r2SCAN+rVV10 with HSE06 band edges predicts that a bilayer with PtTeSe on top of WSi2N4 has an electron barrier from the lower sheet into the upper of -1.510 eV. r²SCAN predicts that NbOs on amorphous SiO2 (remark: a learned potential made the glass) has an effective work function of 3.768 eV and a work function of the parted electrode of 3.874 eV. r2SCAN+rVV10 predicts that TiO2(112) (I41/amd) on a PtP2(110) substrate has a work of separation of 0.75 J/m², a shortest distance across of 1.64 Å and an interface dipole of 0.22 eV. r2SCAN+rVV10 predicts that CdSnAs2(101) on a ZnSnAs2(101) substrate, fit 2 has a work of separation of 1.47 J/m², a shortest distance across of 2.45 Å and an interface dipole of -0.21 eV. a dielectric-dependent hybrid with spin–orbit coupling predicts that the YGa0.75Sc0.25O3/LaAl0.75Ga0.25O3 heterojunction (substrate: YGa0.75Sc0.25O3(001)) has a hole barrier from the first layer into the second of -0.137 eV, a calculated first layer's gap of 6.809 eV and a calculated second layer's gap of 6.017 eV. r2SCAN+rVV10 with HSE06 band edges gives InSe on WSi2N4 (remark: this method failed a lab check: barrier for holes) a hole barrier from the lower sheet into the upper of 0.749 eV. r2SCAN+rVV10 predicts that P21/m ZrTe3(001) on Fm-3m Cu(100) has a work of separation of 1.29 J/m², a shortest distance across of 2.56 Å and a contact potential of 0.31 eV. r2SCAN with HSE06 band edges predicts that a Sc2Pt/AlN(0001) Schottky contact (remark: this method failed its lab check) has an electron barrier of 2.69 eV and a hole barrier of 2.92 eV. r²SCAN predicts that a Mo2B/GaN(10-10) Schottky contact has an interface energy of 2.11 J/m². r2SCAN with HSE06 band edges gives a NiSi/Si(111) Schottky contact, with Al segregation (remark: this method failed its lab check) an electron barrier of 0.62 eV and a hole barrier of 0.50 eV. r2SCAN with HSE06 band edges predicts that Ru3Ir on amorphous HfO2 (remark: a learned potential made the glass; doubtful) has a hole barrier of 3.414 eV. r²SCAN predicts that the Ga0.8Ta0.2O1.7/ML WS2 interface (remark: a learned potential made the glass; this method failed its lab check) has an insulator density of 5.512 g/cm³ and an insulator's optical permittivity of 3.398.